DFT results

formula; symmetry; functional; result
Fe8Co2Zn; C2/m; r2SCAN; "Co atomic magnetic moment μ(Co) 1.98 μB; Zn atomic magnetic moment μ(Zn) -0.09 μB"
monoclinic MnNi2Pd6; C2/m; r2SCAN; "Mn atomic magnetic moment μ(Mn) 4.02 μB; Ni atomic magnetic moment μ(Ni) 1.11 μB"
NbWFe4; P-3m1; r2SCAN; "Nb atomic magnetic moment μ(Nb) -0.28 μB; W atomic magnetic moment μ(W) 0.14 μB"
CrMnFe14; Cmmm; r2SCAN; "Cr atomic magnetic moment μ(Cr) -2.85 μB; Mn atomic magnetic moment μ(Mn) 3.15 μB"